Calculated properties

PBEsol run on Pt4Ni5, (100) film, about 8 Å thick ({110} on the underlying cubic axes), with Cu for the outermost Ni finished: work function φ = 5.02 eV
HSE06 run on (110) Zr₄Zn₃Al surface (P4/mmm, No. 123), 4.3-Å-thick slab finished: work function φ = 3.54 eV
r2SCAN run on (100) CaCoMnGe₂ surface (I-4m2, No. 119), 5.9-Å-thick slab (remark: doubtful) finished: work function φ = 3.66 eV
r2SCAN run on SrNi2Ga2, (001) film, about 9 Å thick (on the ordered crystal's own axes), with Au for the outermost Ni finished: work function φ = 4.22 eV
PBEsol run on LaAlGe₂, (001) film, ~7 Å thick, indexed on the ordered crystal's axes finished: work function φ = 3.59 eV
PBEsol run on (001) ordered InP₀.₅Sb₀.₅ surface (P2₁/m, No. 11), 10.8-Å-thick slab finished: work function φ = 4.12 eV
HSE06 run on Hf₃Ru₂Pd, (101) film, parent-cubic {310} orientation, thickness of about 12 Å, with replacement of the outermost ruthenium by cobalt (remark: doubtful) finished: work function φ = 3.96 eV
HSE06 run on (110) MnFe₂Ni₃ surface (Amm2, No. 38), 3.7-Å-thick slab (remark: doubtful) finished: work function φ = 3.75 eV
LDA run on (10-11) Co₂Al₃ surface (R-3m, No. 166), 4.7-Å-thick slab finished: work function φ = 4.10 eV
HSE06 run on (100) CaScAuTe₃ surface (P2₁/m, No. 11), 7.8-Å-thick slab finished: work function φ = 4.42 eV
r2SCAN run on (110) ordered YGa₀.₂Al₀.₈ surface (P4/mmm, No. 123), 10.1-Å-thick slab finished: work function φ = 3.30 eV
HSE06 run on Zr₄NbC₄, (001) film, ≈9-Å-thick layer with the outermost C substituted by Si, indices in the ordered crystal's lattice basis finished: work function φ = 4.50 eV
HSE06 run on Y2Ni3Cu (P63/mmc), (10-10) surface, 13.2 Å film finished: work function φ = 2.96 eV
HISS run on Ag₅Al, (11-20) film, parent-cubic {110} orientation, thickness of about 9 Å, with replacement of the outermost silver by palladium finished: work function φ = 4.68 eV
HISS run on HfZr₂Ag, (110) film, about 9 Å thick, with titanium in place of the outermost zirconium finished: work function φ = 3.22 eV
r2SCAN run on (100) SrFeRhAs₂ surface (I-4m2, No. 119), 6.0-Å-thick slab finished: work function φ = 3.72 eV